Computed values

compound & space group & system & theory & remark & result \\
\hline
In1 Y8 Zn2 & C2/m, No. 12 & (110) slab, slab thickness = 14.4 Å & LDA & - & density of electronic states g(E) within roughly 0.2 eV on either side of the Fermi level 1.178 states/eV per atom \\
Fe1 Ge3 Ir4 La2 & P$\bar{4}$m2, No. 115 & neutral Ar$_{\mathrm{i}}$, 30-atom host supercell, chemical potentials taken from the elemental phases & PET-OMat-S (machine-learned potential) & not the ground state & defect formation energy 6.07 eV \\
baryte-type CsMnO$_4$ & - & (001) slab, slab thickness = 4.0 Å & MACE-MPA-0 (machine-learned potential) & - & surface energy γ 0.16 J m⁻² \\
Bi1 C3 Ti4 & R$\bar{3}$m, No. 166 & (11$\bar{2}$0) slab, slab thickness = 7.9 Å & mBEEF & - & density of electronic states g(E) within roughly 0.2 eV on either side of the Fermi level 0.612 states/eV per atom \\
Fr2 H6 Pd1 & Fm$\bar{3}$m, No. 225 & (110) slab, slab thickness = 9.6 Å & MS1 & doubtful: it includes the strain energy of another functional's geometry & surface energy γ 0.16 J m⁻² \\
Ca1 Ga1 Ir2 Si1 & P4/nmm, No. 129 & (100) slab, slab thickness = 8.2 Å & PBEsol & - & work function φ 4.22 eV \\
Au2 Hg3 Y2 & C2/m, No. 12 & - & PET-MAD-S 1.6 (machine-learned potential) & - & atomic volume 22.8 A^3/atom \\
Co6 Cu3 Ni1 Ru6 & Fmm2, No. 42 & - & HSE06 & - & density of electronic states g(E) within roughly 0.4 eV on either side of the Fermi level 0.480 states/eV per atom; degree of spin polarisation around E$_F$ 2.29 %; highest spin moment of any atom 2.244 μ_B \\
C3 Mo2 Zr2 & R3m, No. 160 & (11$\bar{2}$0) slab, slab thickness = 7.9 Å & HSE06 & - & theoretical electronic band gap 0.00 eV \\
InSe2 & C2/m & sheet, 3 layers & LDA & - & IP 5.65 eV \\
Sr2CuO3 & Immm & Mg substituting for Cu, 1 in 5 & optPBE-vdW & - & density of electronic states g(E) within roughly 0.4 eV on either side of the Fermi level 0.133 states/eV per atom \\
Cr1 K1 O2 & C2/m, No. 12 & Pt$_{\mathrm{Cr}}$, 1 out of 8 & revM11 & - & theoretical largest spacing between adjacent energy levels near the Fermi level 8.231 eV; theoretical E$_{gap}$ (HOMO-LUMO) 8.231 eV; highest spin moment of any atom 2.954 μ_B \\